compound	space group	case	method	remark	result
amorphous oxide with a metal composition of In:Ga:Zn = 1:1:2	-	Zn atom (bonded to 4 O at 1.91 to 2.04 Å), defect-free quenched configuration #5	r2SCAN with semicore states	such values missed their lab check; a learned potential made the glass	⁶⁷Zn C_Q -13.5 MHz
Zn(acac)2 on the hydroxylated α-Al2O3(0001) surface with 15.3 bridging OH per square nanometre	-	non-dissociative adsorption, θ = 0.73 nm⁻²	r2SCAN+rVV10	not checked against measurements	E_slab+ads − E_slab − E_ads,free -2.01 eV
bare a-InGaZnO4	-	surface Zn atom (bonded to 3 O, and to N of the adsorbate; 1.6 Å below the adsorbate-free surface's top heavy atom) beside intact adsorbed HNMe2, adsorption density 0.86 nm⁻²	r2SCAN on r2SCAN+rVV10 geometries	one small patch, and a learned potential made the glass	initial-state Bader charge of Zn (no core hole) 1.27 e; final-state partial charge on Zn from Bader analysis, including the charge of the core hole 1.86 e
amorphous SiO2 of ordinary density, built by bond switching	-	one Ar atom, at one cell's lowest site, centred 3.25 Å from the nearest atom of the undisturbed glass, closest contact Ar to O 3.27 Å, at rest	r2SCAN+rVV10	the glass is a bond-switching model	Bader topological charge of Ar 0.00 e; largest shift in position of a host atom 0.02 Å; glass deformation energy E_def 0.00 eV
surface step Ru(CH2CHCH2)2* + O* → Ru(CH2CHCH2)(CH2CHCH)* + OH* on the (0001) face of ruthenium	-	-	RPBE//rev-vdW-DF2	this method puts whole depositions too far uphill	energy of reaction with all species adsorbed separately 0.14 eV
Ti:Hf0.5Zr0.5O2 in the antipolar Pbca phase, 6.25 cation% Ti	-	coherent with the (111) plane of the polar phase at -1% biaxial strain, in its own most stable orientation, one SQS supercell (Hf15Zr15Ti2O64)	r2SCAN+rVV10	not checked against measurements	calculated band-gap energy (counting any defect levels) 3.5 eV
insertion reaction AlH(CH3)2 + SiCl2 → Al(SiHCl2)(CH3)2 in the gas phase	-	-	ωB97X-D3(BJ)	-	Hirshfeld charge on Al in the product 0.51 e; Hirshfeld charge on Si in the product 0.18 e
the gas-phase addition MoO2F2 + CH4 → Mo(CH3O)(OH)F2	-	-	ωB97X-D3(BJ)	-	Mo partial charge in the first reactant (Hirshfeld scheme) 1.10 e; reacting H-C bond distance in reactant 2 1.10 Å; Mayer bond order of the second reactant's reacting hydrogen–carbon bond 1.00
gaseous AuI	-	name: gold monoiodide	ωB97M-V//ωB97X-D3(BJ)	not checked against measurements; includes a large, rough spin-orbit shift	vertical ionization energy 8.92 eV; IP_ad 8.92 eV
amorphous HfO2 with 6.7×10¹⁴ OH/cm²	-	reaction O-H* + HfI4 → O-HfI3* + HI at a full inhibitor layer of butanethiol (bound by BuSH + OH* → C4H9S* + H2O; 3.3 per nm²), less one molecule per cell,, 1.19 nm² surface unit cell	ωB97M-V//r2SCAN+rVV10	not checked against measurements; one patch of a glass that a learned potential made	energy change of reaction from isolated reactants to adsorbed products -1.18 eV
amorphous Si3N4, surface groups: 4.3 NH2/nm² + 4.3 NH/nm²	-	reaction Ru(dmbd)(CO)3 → Ru(dmbd)(CO)2* + CO (Ru(dmbd)(CO)3 = tricarbonyl(2,3-dimethylbutadiene)ruthenium) at a full inhibitor layer of acetic acid (bound by AcOH + NH2* → C2H3O2* + NH3; 4.3 per nm²), less one molecule per cell,, 10 Pa gas pressure, 1.16 nm² cell	transition-state theory on rev-vdW-DF2//r2SCAN+rVV10	not checked against measurements; an unconfirmed saddle; its edge-sharing tetrahedra may be unusually reactive; one patch of a glass that a learned potential made; the separated products may be too high; the slab has a lower form; with estimated vibrations	log10 of the net rate per site in s⁻¹ at 150 °C, for this reaction in the absence of competing ones -17.8; log10 of the net rate per site in s⁻¹ at 250 °C, for this reaction in the absence of competing ones -14.5; log10 of the net rate per site in s⁻¹ at 350 °C, for this reaction in the absence of competing ones -12.2
wurtzite AlN doped with 25% Nd on the cation sites	-	fully relaxed Al36Nd12N48 supercell, one special quasi-random structure	DFT-PBEsol	the same calculation in r2SCAN+rVV10 missed its lab check	electromechanical coupling coefficient k_t² 6.9 %
the aqueous equilibrium C2H6NO2⁺ ⇌ C2H5NO2 + H⁺	-	ligand, in any protonation state: glycinate	ωB97M-V/SMD//B3LYP-D4 with 12 explicit outer waters	the method's mean absolute error on like measurements is 1.1 log units; a structure keeps a stray imaginary mode	pKa value at 25 °C 1.7; standard-state reaction Gibbs free energy (25 °C) 9.5 kJ mol⁻¹
amorphous oxide with a metal composition of In:Ga:Zn = 1:3:2	-	O atom (bonded to 1 In, 2 Ga and 1 Zn; 3.99 Å from the defect) at interstitial H (charge +1; as a hydroxyl; nearest metals Zn at 2.4 Å, In at 2.5 Å, In at 2.8 Å, Ga at 2.9 Å and Zn at 2.9 Å)	LAK on r2SCAN geometries	such values missed their lab check; a learned potential made the glass	electric quadrupole coupling constant C_Q of the O-17 nucleus -2.15 MHz
4H-SiC	P63mc	Cl on C's site, 4H polytype, charge 0, spin 1/2, on the hexagonal site of C, about Cs symmetry, nucleus: Si with 4 C at 1.88 to 1.91 Å and 1 Si at 2.64 Å, 2.64 Å from the atom with the most spin, mean of 2 alike	DFT-HSE06	the isotropic part lacks core polarization	²⁹Si isotropic hf coupling (A_xx + A_yy + A_zz)/3 -21.5 MHz; anisotropic HF interaction constant b for ²⁹Si (defined by A∥ = a + 2b) -1.19 MHz
gas-phase ion-pair formation e⁻ + SiH2(py) → SiH2⁻ + pyridine⁺ + e⁻	-	py: pyridine	ωB97M-V//ωB97X-D3(BJ)	not checked against measurements	0 K thermochemical limit for the reaction 9.38 eV